When the reaction Y-O-H* + InMe3 → Y-O-InMe2* + CH4 (next cycle's ligand exchange; following O-H* + YCp3 → O-Y(C5H5)2* + CpH and then O-Y(C5H5)2* + H2O → O-Y(C5H5)(OH)* + CpH and then O-Y(C5H5)(OH)* + H2O → O-Y(OH)2* + CpH; the grafted Y is bonded to three O and one OH of the surface) on α-cristobalite SiO₂(101) at a hydroxyl coverage of 4.9 nm⁻² (one OH per silanol Si) (periodic cell with a 1.63 nm² cross section) is calculated with rev-vdW-DF2//r2SCAN+rVV10 (remark: r2SCAN+rVV10 missed its lab check on barriers; a surface group had already gained or lost an atom, unlike in the equation; the reference surface relaxed to a lower form; the starting fragment isn't quite the equation's), the ΔE‡ relative to the adsorbed reactants is 1.14 eV, the ΔETS (vs. separated reactants) is 0.06 eV and the Ea,rev (from adsorbed products) is 1.15 eV.

We ran r²SCAN on Si_Al–O_As in B3 aluminium arsenide (charge 0, C3v symmetry, local vibrational mode: the 8th highest of 8, 2-fold degenerate, in a phonon gap) (remark: its lab check passed, but had no case like this) and found that its isotopic shift in harmonic frequency when the defect's ¹⁶O is replaced by ¹⁸O is -1.9 cm^-1.

When a surface Al atom (bonded to F and 3 N; 1.7 Å below the adsorbate-free surface's top heavy atom; one of 2 alike) beside intact adsorbed ZrCl4 on AlN(0001) surface with three F atoms per four surface Al atoms (surface coverage 1.00 nm⁻²) is calculated with r2SCAN ΔSCF on r2SCAN+rVV10 geometries (remark: its lab check passed, but had no case like this; the slab has an unscreened polarization field; the slab's own field lowers the top's lines by roughly 0.55 eV against the substrate's; a bond of the surface opens), the Al 2p3/2 CLS relative to the substrate component is -0.31 eV and the Al 2p3/2 XPS shift due to initial-state effects, measured from the substrate's own peak is -0.70 eV.

When Nᵢ–Ti_Hf in m-hafnium(IV) oxide (spin magnetic moments of 1 and 0 μB in charge states -2 and -3, respectively, metastable in charge state -2) is calculated with DD-r2SCAN + one-dimensional multiphonon theory with HSE06 coupling (remark: one charge is never the lowest (negative U); the same atoms are lower as another defect; the host also self-traps holes; from an extrapolated curve; other routes probably dominate; such values missed their lab check badly, and real capture can be far faster), the hole-capture cross section of the -3 charge state at 300 K, direct multiphonon process is 2.5e-18 cm².

We ran DD-PBE0 on HSE06 geometries on Pb_Ga in monoclinic gallium sesquioxide (charge 0, spin 1/2, on the Ga site with 6 O at a mean 2.00 Å, about Cs symmetry, nucleus: Pb with 6 O at 2.19 to 2.35 Å, part of the defect and with the most spin) (remark: this charge is never the stable one) and found that its atomic spin population (Voronoi partitioning) is 0.301 electrons.

We ran PBEsol ΔSCF on HSE06 geometries on an In atom (bonded to 4 O at 2.02 to 2.34 Å and 1 N at 2.17 Å; bonded to the added N; 2.2 Å into the amorphous In2O3 from the interface) at an O vacancy with 2 N in place of 2 O beside it (charge +3; spin moment 1 μB; 1.0 Å into the amorphous In2O3 from the interface) in a stack of all-amorphous HfO₂-on-In₂O₃ stack (remark: atoms' shifts narrowly missed their lab check; one small model of the interface; the mean of any spin-split line; includes a wider rearrangement of the stack; an unsure alignment; atoms move off their sites; the defect has rebonded away from its first site) and found that its In 3d core-level shift relative to the same atom in the defect-free structure is 0.24 eV.

When a C atom (in C4CrO4; bonded to O and Cr; one of 3 alike) of reacted Cr(CO)6 (split into C4CrO4 (on Ir), CO2 (with O from the slab, with no bond to the surface) and CO (on Ir)) on Ir(111)-(2×2) with 0.25 ML of O in fcc sites (surface coverage 0.98 nm⁻²) is calculated with PBEsol ΔSCF on r2SCAN+rVV10 geometries (remark: its lab check passed, but had no case like this; other products may be lower), the EB(C 1s) (EF = 0, calibrated to one experimental line) is 285.70 eV.

When Y_W in WSi₂ (tungsten silicide) [I4/mmm, tetragonal] is calculated with optB86b-vdW on r2SCAN geometries (remark: not checked against measurements; may not be converged with the cell's size), the solution energy of Y relative to bulk Y and bulk W is 2.34 eV.

We ran HSE on Ga_Ge–Al_Ge in rutile germanium(IV) oxide [P4₂/mnm, tetragonal] (charge 0, spin 1, about Cs symmetry, nucleus: Ga with 6 O at 1.87 to 2.06 Å, part of the defect, 2.06 Å from the atom with the most spin) (remark: the isotropic part lacks core polarization) and found that its isotropic hyperfine parameter a(⁶⁹Ga) is -36.5 MHz and its b(⁶⁹Ga) (axial hf term, A∥ = a + 2b) is -0.78 MHz.

When CH₃OH(ads) → CH₂OH(ads) + H(ads) on Ru(0001) at a CO precoverage of 9.8 nm⁻² (simulation cell of 1.02 nm² in the surface plane) is calculated with optB88-vdW//rev-vdW-DF2 (remark: the same calculation in rev-vdW-DF2 missed its lab check on clean surfaces' barriers), the activation energy from the adsorbed reactant is 1.29 eV, the reverse activation barrier from the separately adsorbed products is 0.95 eV and the ETS(covered) − ETS(clean), both relative to the gas phase is 0.19 eV.

When antipolar orthorhombic (Pbca) HfO2 with Sr on 6.25% of the cation sites and Nb on 12.5% of the cation sites (stress-free, one quasi-random Hf26Nb4Sr2O64 cell) is calculated with DFT-LDA (remark: not checked against measurements), the relative energy with respect to the ferroelectric Pca2_1 phase is -16.7 meV per formula unit.

We ran r2SCAN + T-matrix and Boltzmann transport on Nb_Ga in cubic gallium monoarsenide (q = +1, S = 1/2, n_def = 1 × 10²⁰ cm⁻³, no scattering by free electrons or holes) (remark: this method missed its lab check on dopants that give free carriers; the defect's scattering is probably a little low; leaves out scattering by the defect's spin or reorientation; sensitive to a small gap between the defect's levels) and found that its κ_lat(200 K) is 32.5 W m-1 K-1, its κ_lat(400 K) is 18.8 W m-1 K-1 and its κ_lat(600 K) is 13.3 W m-1 K-1.

When the Ge(GeH₃)₃-GeH₃ germanium cluster model with its Ge-Ge bond oxidized by H₂O₂ and NH₃ in aqueous solution (one-step oxidation mechanism, with 3 additional explicit waters, etchant as a preformed complex at 1 M) is calculated with PBE0-D3(BJ)/SMD//B3LYP-D4 (remark: this method missed its lab check), the G_rel of the reactant complex (RC) at 25 °C, with the infinitely separated reactants set to zero is 23.5 kJ mol⁻¹, the Gibbs energy barrier ΔG‡ from separated reactants, Ge-Ge and O-O rupture with 2 Ge-O bonds formed and H transfer, 25 °C is 124.8 kJ mol⁻¹ and the G_rel of the product complex (25 °C, reference: infinitely separated reactants) is -297.0 kJ mol⁻¹.

We ran DFT-LDA on rutile TiO₂ with 2 Ti replaced by Zn and 4 by Sb in a supercell of 12 formula units (lowest arrangement found, stress-free, space group Cmmm, the ideal rutile cell's axes a ≤ b, single domain at 0 K and fixed strain) (remark: the same calculation in r2SCAN+rVV10 missed its lab check; undoped rutile TiO2 comes out much too soft) and found that its dielectric constant along c between fields of ±1 MV/cm is 36.9, its c-axis induced polarization at E = 1 MV/cm is 3.18 μC/cm² and its Wst (1 MV/cm, E ∥ c) is 1.59 J/cm³.

We ran r2SCAN+rVV10//rev-vdW-DF2 on atomic Al adsorbed on Al-terminated D023-ZrAl3(110) (remark: the same calculation in rev-vdW-DF2 missed its lab check) and found that its E_f vs. bulk Al is 0.05 eV.

When the transition state of the gas-phase ligand exchange MoO2I2 + Al(N(CH3)2)3 → MoO2(N(CH3)2)I + Al(N(CH3)2)2I (reaction step 2 of 2 on the singlet potential energy surface) is calculated with ωB97X-D3(BJ), the Mo–I distance (bond broken in the reaction) is 2.92 Å, the MBO(Mo–I) for the bond broken during the reaction is 0.70, the Al–N distance (bond broken in the reaction) is 1.94 Å, the MBO(Al–N) for the bond broken during the reaction is 0.57, the Mo-N bond distance (bond that forms during the reaction) is 2.14 Å and the MBO(Mo–N) for the bond formed during the reaction is 0.59.